r²SCAN+rVV10 with HSE06 band edges predicts that a Sr substitutional on Ac in AcCl3 (actinium chloride) in P6_3/m, no. 176 (remark: further charges may be stable) has a no. of unpaired electrons for defect charge 0 of 1 and a no. of unpaired electrons for defect charge -1 of 0.00.
HSE06 gives a Mg substitutional on Na in burpalite (CaF2Na2O7Si2Zr) (Wyckoff 4e, x = 0.11, y = 0.07, z = 0.12) an ε(0/+1) − Ev of 5.92 eV and a donor ionization energy (0/+1) of 0.81 eV.
HSE06 gives the (201) Ca2HfS4 surface in Cmmm, no. 65 (terminated by S over Ca2HfS2, from the bulk band edges) a VBM depth below vacuum of 5.82 eV.
r2SCAN predicts that the (0001) hexagonal lanthanum oxide surface (terminated by O over La) has a calculated Eg,surf of 4.23 eV.
r²SCAN+rVV10 with HSE06 band edges predicts that a Ga antisite on the Te site in AgGaTe2 (silver gallium telluride) in I-42d, no. 122 (in the growth environment that most promotes this defect) (remark: further charges may be stable) has a formation energy (charge 0, Fermi level at VBM) of 2.19 eV, a formation energy (charge -1, Fermi level at VBM) of 2.68 eV and a formation energy (charge -2, Fermi level at VBM) of 4.23 eV.
r2SCAN gives the (111) CaCu3O4 surface in Pm-3n, no. 223 (terminated by a half-occupied layer of Ca over Cu3O4) an E_vac − EF of 4.29 eV.
r2SCAN predicts that the (110) surface of PuRh2 in Fd-3m (ending in half a plane of PuRh over Rh, PuRh, Rh, PuRh, Rh, PuRh and Rh) has an azimuthally averaged tensile surface stress of 3.1 N/m.
r²SCAN+rVV10 with HSE06 band edges gives an As substitutional on Ge in Ge4SSe3 in P-1, no. 2 (2i site at (0.24, 0.87, 0.38), under the growth conditions most favorable for the defect) a midgap formation energy of 1.07 eV.
r²SCAN+rVV10 with HSE06 band edges gives an Er substitutional on Pd in O5PdSe2 in C2/c, no. 15 (remark: further charges may be stable) a number of unpaired electrons outside 4f shells in charge state +1 of 0.00 and a number of unpaired electrons outside 4f shells in charge state 0 of 1.
HSE06 gives a Be substitutional on Al complexed with a Be substitutional on Al in AlN (aluminum nitride) (remark: the host may rearrange around Be_Al–Be_Al(+1)) a metastable ε(0/+1) − Ev of 0.90 eV and a metastable donor ionization energy (0/+1) of 4.70 eV.
HSE06 gives the (001) Ge5Si11 surface in P1, no. 1 (terminated by a half-occupied layer of Ge over Si, Ge and Ge, from the bulk band edges) an electron affinity χ of 4.01 eV.
r²SCAN with HSE06 band edges predicts that a F substitutional on O in Au2O4Sr in I4_1/a, no. 88 (remark: further charges may be stable) has an emission bandwidth at 300 K for hole capture by a center of charge 0 of 0.48 eV.
r²SCAN with HSE06 band edges gives an Er monovacancy in ErKO2 in R-3m, no. 166 a zero-phonon transition energy for electron capture by the q = -2 defect of 3.37 eV, a Franck–Condon shift for electron capture at charge -2 of 1.13 eV, an average phonon energy for electron capture in charge state -2 of 41 meV, a Huang–Rhys factor (lower bound) for electron capture in the -2 charge state of 27.7, a classical barrier for nonradiative electron capture in the -2 charge state of 1.12 eV and a photoluminescence peak energy for radiative recombination of a conduction-band electron with the defect in charge state -2 of 2.25 eV.
r²SCAN+rVV10 with HSE06 band edges predicts that an Ag monovacancy in AgGaP2Se6 in P-31c, no. 163 (remark: further charges may be stable) has an acceptor ionization energy (−1/0) of 0.50 eV and an Ec − ε(−1/0) of 0.86 eV.
r2SCAN predicts that the (111) spinel FeRh2S4 surface (terminated by a half-occupied layer of Rh over S) has a magnetic moment within the atomic spheres of the uppermost Fe atoms of 3.06 Bohr magnetons.
r2SCAN gives the (010) surface of YMg5Rh in Cmcm (ending in half a plane of Mg over 2 Mg and Y) an azimuthally averaged tensile surface stress of 0.9 N/m.
HSE06 gives a Mg substitutional on Cu in Bi2CuO6Sb in P2_1/c, no. 14 an ε(−1/+1) − Ev of 1.92 eV and an Ec − ε(−1/+1) of 0.96 eV.
r²SCAN+U predicts that O5Ti4 in I4/m, no. 87 has a calculated band gap Eg of 0.57 eV.
HSE06 predicts that V_O-mediated N_O diffusion in zircon-type hafnium silicate in I4_1/amd, no. 141 (1- charge state) (remark: At the highest saddle the closed shell isn't the lowest electronic state) has an E_mig along [0 1 0] of 4.25 eV and a highest transition state energy for dopant hopping of 4.20 eV.
r2SCAN predicts that the (10-10) surface of UPdSn in P63/mmc (ending in PdSn over 2 U) has a Pd surface-atom displacement along the outward normal, referenced to the slab center of -0.22 Å and a Sn surface-atom displacement along the outward normal, referenced to the slab center of 0.02 Å.
r2SCAN predicts that the (101) InRuSc2 surface in P4/mmm, no. 123 (terminated by a half-occupied layer of In over Sc) has an In surface-atom displacement along the outward normal, referenced to the slab center of -0.05 Å.
HSE06 gives the (001) MgO6RhSr2 surface in I4/m, no. 87 (terminated by MgRhO4 over Sr2O2, from the bulk band edges) an electron affinity χ of 5.71 eV.
r2SCAN gives the (10-1) CuMg2O8V2 surface in P2_1/c, no. 14 (terminated by O over O and O, from the bulk band edges) a VBM depth below vacuum of 7.39 eV.
r²SCAN with HSE06 band edges predicts that Cu on Mg's site in Li4Ca2MgSi2N6 in C2/m has a no. of unpaired electrons for defect charge +1 of 0.00, a no. of unpaired electrons for defect charge 0 of 1 and a no. of unpaired electrons for defect charge -1 of 0.00.
r²SCAN with HSE06 band edges gives a Tm substitutional on In in AlInN2 in Pna2_1, no. 33 (in equilibrium with the competing phases the host would decompose into) a midgap formation energy of 0.71 eV.
HSE06 predicts that a random alloy of Ge0.929Hf0.071O2 in P42/mnm has a calculated band gap Eg of 3.75 eV.
HSE06 predicts that the (011) C9H10AgNO2 surface in P2_1, no. 4 (terminated by H over H, a half-occupied layer of H and C2H, from the bulk band edges) has a VBM depth below vacuum of 6.14 eV.
r2SCAN gives O3VZn in P-1, no. 2 an E_above_hull of 21 meV per atom, an E_coh of 5.15 eV atom⁻¹ and a volumetric mass density of 5.16 g/cm³.
r2SCAN predicts that the (001) surface of TiIrPtAl in I-4m2 (ending in TiAl over IrPt) has an E_vac − EF of 3.93 eV.
HSE06 predicts that Sn on Ba's site in BaSnF6 in R-3 (remark: further charges may be stable) has an ε(0/+2) − Ev of 2.89 eV and an Ec − ε(0/+2) of 4.96 eV.
r2SCAN predicts that the (100) BFe5Si2 surface in I4/mcm, no. 140 (terminated by Fe over Si) has a surface energy per unit area of 2.37 J/m².
HSE06 gives the (001) GeSnTe2 surface in Pnma, no. 62 (terminated by Sn over Te, from the bulk band edges) an electron affinity χ of 3.97 eV.